We ran B3LYP-D4/C-PCM on the first intermediate in the aqueous cleavage of the Si-Ge bond of SiH2(GeH3)-GeH3 (a cluster model of SiGe) by water (helped by ethylenediamine) (3 further explicit waters, etchant at 1 mol/L, associative path; at this point: adduct) and found that its Si-Ge distance (bond to the leaving group) is 2.821 Å, its Si-O distance (new bond) is 1.781 Å and its angle between the new bond and the bond to the leaving group is 171 degrees.